Simulation summary

r²SCAN+rVV10 run on Ba2 Ce1 Na1 S4 (P2/m, #10) finished: site moments (Ce) = 1.00 μB
r²SCAN+rVV10 run on Bi1 Sn1 Zr1 (P4/nmm, #129) finished: colour CIELAB (L*) = 76, colour CIELAB (a*) = -1, colour CIELAB (b*) = -2, colour CIELAB (C*) = 2